Computed values

According to LDA, the (10-10) surface of wurtzite GaN in P63mc (13.8 Å film) has an E<sub>vac</sub> − E<sub>VBM</sub> of 6.06 eV. Experiment gives GaN (P63mc) an ionisation energy of 7.5 eV (p-type; sum of electron affinity and band gap). According to LAK, the (100) surface plane of perovskite calcium manganite in Pnma, no. 62 (7.9 Å film) (remark: not the ground state) has an E<sub>vac</sub> − E<sub>VBM</sub> of 6.26 eV. According to HSE06@PBE, the (010) surface plane of GeSi<sub>2</sub> in Imm2, no. 44 (5.9 Å film, hydrogen-capped) has an E<sub>vac</sub> − E<sub>VBM</sub> of 5.23 eV. At the HSE06@PBE level, the (010) surface plane of ordered Hf<sub>0.5</sub>Zr<sub>0.5</sub>O<sub>2</sub> in Pmmn, no. 59 (7.1 Å film) shows an E<sub>vac</sub> − E<sub>VBM</sub> of 7.02 eV.